First-principles data

- amorphous ternary oxide containing indium and zinc in a mole ratio of 1 to 5, O atom (bonded to 1 In and 3 Zn; 2.81 Å from the defect) at interstitial H (charge -1; as H on metal; nearest metals Zn at 1.7 Å, Zn at 1.7 Å, Zn at 1.7 Å, Zn at 3.3 Å and Zn at 3.4 Å): HSE06 on r2SCAN geometries (remark: such values missed their lab check; a learned potential made the glass; usually not the lowest form at this charge) quadrupole coupling C_Q of ¹⁷O 2.18 MHz
- amorphous ternary oxide containing gallium and zinc in a mole ratio of 5 to 1, O atom (bonded to 3 Ga; 3.12 Å from the defect) at an O vacancy (charge +2; the missing O was bonded to 3 Ga; nearest metals Ga at 1.5 Å, Ga at 2.0 Å, Ga at 2.8 Å, Ga at 3.0 Å and Ga at 3.4 Å): HSE06 on r2SCAN geometries (remark: such values missed their lab check; a learned potential made the glass) quadrupole coupling C_Q of ¹⁷O 6.14 MHz